cubic Cd$_{4}$TeS$_{3}$ [#215] / MACE-MPA-0+D3(BJ) (machine-learned potential) / enthalpy of mixing ΔH$_{mix}$ from the F-43m end members CdS and CdTe 29.10 meV/atom